Calculated properties

When the (010) surface of Fe2C [Pnnm] (ending in Fe over C) is calculated with r²SCAN, the surface energy is 2.50 J/m².

We ran r2SCAN+rVV10 on a v(In)× center in In(TeO₃)Cl [P2₁/c] (under indium-rich conditions) and found that its formation energy is 8.50 eV.

We ran HSE06 on the La(Hf)–Si(Hf) center in HfZrO₄ (hafnium zirconate) [Pc] (atomically ordered alloy) (remark: some electrons of La_Hf–Si_Hf(-3) may be the host's own; some electrons of Si_Hf(-2) may be the host's own) and found that its binding energy (positive if they attract) (Fermi level at the conduction band's bottom) is -0.02 eV.

We ran r2SCAN+rVV10 on the (102) surface of LaAsTe [Pnma] (outermost layer a half-occupied layer of As, subsurface As) and found that its work function is 4.67 eV.

We ran HSE06 on a learned potential's paths on migration of the aluminum interstitial in Al₄SbAs₃ [P4̄3m] (ion charge: 3, path: the easiest) and found that its migration barrier is 0.80 eV.

We ran r2SCAN+rVV10 on HgZnTe₂ [I4̄2d] and found that its formation energy is -0.34 eV per atom.

When a N(S) center in Ca₅SeS₄ [C2/m] (Wyckoff position 4i (0.2, 0, 0.3)) is calculated with r2SCAN with HSE06 band edges, the unpaired electrons (charge +2) is 1, the unpaired electrons (charge 0) is 1 and the unpaired electrons (charge -1) is 0.00.

We ran r2SCAN with HSE06 band edges on an Ag(Ta) center in Ag₂Ta₄O₁₁ [R3̄c] (Wyckoff site 6b, x = 0, y = 0, z = 0, at equilibrium with the host's decomposition phases) (remark: further charges may be stable) and found that its formation energy with Fermi level in mid gap is 1.97 eV.

When the (0001) surface of Zr₅Ga₃ [P6₃/mcm] (outermost layer a half-occupied layer of Zr, subsurface Zr₃Ga₃) is calculated with r²SCAN, the surface energy is 1.71 J/m².

We ran r²SCAN on diffusion of gallium-site magnesium via gallium vacancies in β-gallium sesquioxide (q=-4) (remark: The guest and the vacancy have formal charges of one sign, so they may repel, and be kept together only by the definition) and found that its migration barrier (along [0 1 0]) is 1.94 eV, its top of the highest hop in which the guest moves is 1.87 eV and its upper bound on the migration barrier (in all three dimensions) is 2.70 eV.

When the (0001) surface of Ta₂Se₃S [P6̄m2] (outermost layer Se, subsurface Ta, Se and S) is calculated with r2SCAN+rVV10, the work function is 5.51 eV.

When the (001) surface of NbCoP [Pnma] (ending in Nb over P) is calculated with r²SCAN, the work function is 3.87 eV.

When PbSbS₂Cl [P2₁/m] is calculated with r2SCAN+rVV10, the layer ionisation energy is 5.31 eV, the layer electron affinity is 3.70 eV, the layer thickness between outermost nuclei is 6.53 Å, the layer spacing in the crystal is 8.62 Å and the shortest contact between layers is 3.22 Å.

We ran HSE06 on the (101̄0) surface of Sr₃Ga₃SbSi₂O₁₄ [P321] (outermost layer O, subsurface Sr, from the bulk band edges) and found that its electron affinity is 2.78 eV.

We ran r²SCAN on the (201̄) surface of Cr₅Se₈ [C2/m] (outermost layer Se, subsurface Cr, Se and Se) and found that its moment within spheres of topmost atoms (Cr) is 2.82 μB.

When a dilute O solute on C's site in Cr2AlC MAX phase [P63/mmc] is calculated with r²SCAN (remark: with a chemical potential of -0.06 eV for the replaced atom), the heat of solution from its element is -2.29 eV.